formula, symmetry, case, functional, result, expt.
rock-salt ZrN, Fm-3m, +3% biaxial strain in the (110) plane, vdW-DF, lowest ω_opt(Γ) (< 0 if imaginary) 375.8 cm-1, -
GaIn4P4As, R3m, -, GFN1-xTB (tight binding), lowest ω_opt(Γ) (< 0 if imaginary) 24.82 cm-1, -
Sc2InAlN4, P2/m, -, SevenNet-l3i5 (machine-learned potential), lowest ω_opt(Γ) (< 0 if imaginary) 90.79 cm-1, -
hexagonal MoWS₄, P6̄m2, "(0001) biaxial strain, ε = +1%", PET-OMat-S+D3(BJ) (machine-learned potential), lowest ω_opt(Γ) (< 0 if imaginary) 25.74 cm-1, -
HgZn2SeTe2, P3m1, -1.2% biaxial strain in the (0001) plane, PET-OMat-S (machine-learned potential), lowest ω_opt(Γ) (< 0 if imaginary) 21.89 cm-1, -
Ag2CuSn, P3m1, -, SevenNet-0 (machine-learned potential), lowest ω_opt(Γ) (< 0 if imaginary) 40.25 cm-1, -
B1 ZnO, -, "under biaxial strain of +1.6% in the (001) plane, other dimensions fixed", PBEsol, "lowest ω_opt(Γ) (< 0 if imaginary) 182.0 cm-1; relative permittivity εr (electronic contribution, averaged over directions) 5.580; directionally averaged long-wavelength refractive index 2.362", "unstrained ZnO (P63mc): electronic permittivity 3.7, refractive index 2.029 (at 589 nm)"
orthorhombic Ta₃NbS₁₀, Pmm2, -, SevenNet-0 (machine-learned potential), lowest ω_opt(Γ) (< 0 if imaginary) -97.06 cm-1, -
TiSn3S8, R-3m, -, PBEsol, lowest ω_opt(Γ) (< 0 if imaginary) -54.57 cm-1, -
tetragonal GeSi₃, P4̄m2, -, GFN1-xTB (tight binding), lowest ω_opt(Γ) (< 0 if imaginary) 101.4 cm-1, -
cubic Ti₃Sn, Pm3̄m, +0.75% uniaxial deformation along [001], SevenNet-l3i5 (machine-learned potential), lowest ω_opt(Γ) (< 0 if imaginary) 97.47 cm-1, -
BiSbS₃, -, "two-dimensional structure, fixed BiSbSe₃ cell", MACE-MPA-0+D3(BJ) (machine-learned potential), lowest ω_opt(Γ) (< 0 if imaginary) 43.53 cm-1, -